First-principles data

Task: estimate the hybrid DFT (HSE06) result for SnPb7S2Se2Te4 (space group I4mm).
Answer: calculated VBM–CBM gap 0.2 eV

Q: What does DFT (r2SCAN) give for SrIn2O4 (space group P21/m)?
A: The heat of formation is -2.2 eV atom⁻¹.

Q: What does HLE17 give for a nanosheet of Hf2ZrTiSe8 (space group #12) (N = 2 layers)?
A: The ionization potential is 7.0 eV.

Q: What does DFT (r2SCAN) give for the SrAuCuGe2 (100) surface (space group #119) (4.3 Å thick film)?
A: The work function φ is 3.6 eV.